First-principles data

Calculations on a neutral Rh vacancy defect in rhodium platinum nickel germanide RhPtNi2Ge2 (P4mm) (24-atom host supercell) with MS2 yield a near-Fermi-level density of states (DOS, window half-width ≈ 0.4 eV) of 0.407 states/eV per atom. With PBEsol+D3, we obtain for Cs2KAu3C6 (C2/m) (remark: doubtful: it includes the strain energy of another functional's geometry) a ΔEf of 0.38 eV/atom. With r²SCAN+SOC, we obtain for Sb at the Si position (8-fold site) in scandium platinum aluminum silicide Sc2Pt4AlSi3 (P-4m2) (1 of 12 replaced) a near-Fermi-level density of states (DOS, window half-width ≈ 0.4 eV) of 0.475 states/eV per atom. With HSE06, we obtain for a (010)-oriented film of Ca-Au-Zn compound CaAuZn2 (approximately 10 Å thick, indexed in the ordered unit cell, with Sr on the outermost Ca sites) a work function of 2.37 eV.